- TiTaSi2 (space group R-3m), neutral Ti interstitial, 28-atom cell, from the pure elements: LAK (remark: doubtful: it includes the strain energy of another functional's geometry) ΔE<sub>f</sub> 0.92 eV
- Hf2TaNbN4 (space group P3m1), neutral Hf vacancy (site 2 of 2), 32-atom cell, from the pure elements: PET-OMat-S (machine-learned potential) ΔE<sub>f</sub> 2.40 eV
- scandium indium gallium oxide (ScInGa<sub>2</sub>O<sub>6</sub>) (space group R3), neutral Ga vacancy defect (VGa) (site 2 of 2), 40-atom cell, from the pure elements: MACE-MPA-0 (machine-learned potential) ΔE<sub>f</sub> 7.66 eV
- intermetallic TiTaAl<sub>6</sub> (space group Cmmm), neutral Ta vacancy defect (VTa), 32-atom cell, from the pure elements: r2SCAN ΔE<sub>f</sub> 2.41 eV
- rhenium boride (Re<sub>7</sub>B<sub>3</sub>) (space group P6<sub>3</sub>mc), neutral Re vacancy defect (VRe) (site 3 of 3), 40-atom cell, Re-rich: PBE ΔE<sub>f</sub> 2.04 eV
- Si5Ge4Sn (space group Imm2), neutral Si-on-Sn antisite, 50-atom cell, from the pure elements: LDA (remark: doubtful: it includes the strain energy of another functional's geometry) ΔE<sub>f</sub> -0.27 eV
- rhenium molybdenum oxide (ReMoO<sub>6</sub>) (space group P4mm), neutral O vacancy defect (VO) (next to 1 Mo and 1 Re), 32-atom cell, from the pure elements: PBE (remark: doubtful) ΔE<sub>f</sub> 2.96 eV
- ordered K<sub>0.5</sub>Na<sub>0.5</sub>HS (space group Pm), neutral interstitial K (K<sub>i</sub>), 36-atom cell, from the pure elements: PET-OMat-S (machine-learned potential) ΔE<sub>f</sub> -0.57 eV
- SnGeSi2O8 (space group Immm), neutral O vacancy (next to 2 Si), 36-atom cell, from the pure elements: SevenNet-l3i5+D3(BJ) (machine-learned potential) ΔE<sub>f</sub> 3.69 eV
- TaSiC2 (space group P3m1), neutral Ta vacancy, 36-atom cell, from the pure elements: PBEsol ΔE<sub>f</sub> 3.10 eV
- tantalum monoboride (space group Cmcm), neutral B vacancy defect (VB), 28-atom cell, Ta-rich: PBEsol ΔE<sub>f</sub> 1.26 eV
- ordered Sn<sub>0.5</sub>Ge<sub>0.5</sub>S<sub>0.5</sub>Te<sub>0.5</sub> (space group R3m), neutral Te vacancy defect (VTe), 28-atom cell, from the pure elements: PET-OMat-S (machine-learned potential) (remark: doubtful: it includes the strain energy of another functional's geometry) ΔE<sub>f</sub> 1.68 eV
- titanium molybdenum nitride (TiMoN<sub>2</sub>) (space group P-3m1), neutral H in an interstitial position (H<sub>i</sub>), under +0.5% of biaxial strain in the (0001) plane, 36-atom cell, from the pure elements: rev-vdW-DF2 (remark: doubtful: it includes the strain energy of another functional's geometry) ΔE<sub>f</sub> 1.46 eV
- ScCdAlO4 (space group R3m), neutral Cd vacancy, 28-atom cell, from the pure elements: LDA (remark: doubtful: it includes the strain energy of another functional's geometry) ΔE<sub>f</sub> 5.20 eV
- manganese monoselenide (space group C2/m), neutral interstitial Se (Se<sub>i</sub>), under +2% of biaxial strain in the (11-20) plane, 36-atom cell, Se-rich: PET-OMat-S (machine-learned potential) ΔE<sub>f</sub> 1.86 eV
- Al3BN4 (space group P-42m), neutral Al-on-B antisite, under +2.4% of biaxial strain in the (001) plane, 32-atom cell, from the pure elements: MACE-MPA-0+D3(BJ) (machine-learned potential) ΔE<sub>f</sub> -1.96 eV
- Al2S3 (space group R-3c), neutral S-on-Al antisite, 30-atom cell, S-rich: r2SCAN (remark: doubtful: it includes the strain energy of another functional's geometry) ΔE<sub>f</sub> 2.73 eV
- beta-carborundum, neutral C-on-Si antisite (CSi), 54-atom cell, C-rich: PET-OMAD-S (machine-learned potential) ΔE<sub>f</sub> 3.06 eV
- Cu<sub>3</sub>TeS<sub>3</sub>Cl (space group R3m), neutral Te vacancy defect (VTe), 32-atom cell, from the pure elements: PBEsol (remark: doubtful: it includes the strain energy of another functional's geometry) ΔE<sub>f</sub> 2.00 eV
- Al<sub>3</sub>As<sub>2</sub>Sb (space group I-4m2), neutral Al-on-As antisite (AlAs), 30-atom cell, from the pure elements: revPBE+D3(BJ) (remark: doubtful: it includes the strain energy of another functional's geometry) ΔE<sub>f</sub> 3.50 eV
- GeSi9 (space group I-4m2), neutral Ge-on-Si antisite (site 4 of 5), 50-atom cell, Ge-rich: MACE-MPA-0 (machine-learned potential) ΔE<sub>f</sub> 0.05 eV
- cesium cadmium arsenide (CsCd<sub>4</sub>As<sub>3</sub>) (space group R-3m), neutral Cs vacancy defect (VCs), 32-atom cell, from the pure elements: LDA (remark: doubtful: it includes the strain energy of another functional's geometry) ΔE<sub>f</sub> 2.31 eV
- zinc-blende GaP (space group F-43m), neutral Ga vacancy, 32-atom cell, P-rich: PBEsol ΔE<sub>f</sub> 3.59 eV
- ordered Hf<sub>0.5</sub>Zr<sub>0.5</sub>W<sub>2</sub> (space group F-43m), neutral W vacancy defect (VW), 24-atom cell, from the pure elements: r2SCAN (remark: doubtful: it includes the strain energy of another functional's geometry) ΔE<sub>f</sub> 4.63 eV
- GeSi2 (space group C2/m), neutral Si vacancy (site 2 of 4), 36-atom cell, Si-rich: PBE ΔE<sub>f</sub> 2.54 eV
- MoTi<sub>3</sub>Si<sub>2</sub>C<sub>6</sub> (space group C2), neutral Si vacancy defect (VSi), 36-atom cell, from the pure elements: r2SCAN ΔE<sub>f</sub> 3.37 eV
- intermetallic Li<sub>2</sub>AgIn<sub>2</sub> (space group R3m), neutral Li-on-Ag antisite (LiAg), 35-atom cell, from the pure elements: r2SCAN ΔE<sub>f</sub> -0.48 eV
- ordered Mg<sub>0.25</sub>Cd<sub>0.25</sub>Zn<sub>0.5</sub>O (space group P3m1), neutral Mg vacancy defect (VMg), 32-atom cell, from the pure elements: PBE (remark: doubtful: it includes the strain energy of another functional's geometry) ΔE<sub>f</sub> 7.93 eV
- B4AlNSb4 (space group Cm), neutral Li interstitial, 30-atom cell, from the pure elements: PET-OMAD-S (machine-learned potential) ΔE<sub>f</sub> 0.43 eV
- intermetallic Cu<sub>5</sub>NiSn<sub>2</sub> (space group Pmm2), neutral Cu vacancy defect (VCu) (site 2 of 3), 32-atom cell, from the pure elements: PBE ΔE<sub>f</sub> 0.46 eV
- niobium molybdenum telluride (NbMoTe<sub>4</sub>) (space group P-6m2), neutral Te vacancy defect (VTe) (next to 3 Nb), 24-atom cell, from the pure elements: r2SCAN+SOC (remark: doubtful: it includes the strain energy of another functional's geometry) ΔE<sub>f</sub> 1.75 eV
- titanium tantalum silicide (TiTaSi<sub>4</sub>) (space group Amm2), neutral Ta vacancy defect (VTa), 30-atom cell, from the pure elements: MACE-MPA-0 (machine-learned potential) ΔE<sub>f</sub> 2.30 eV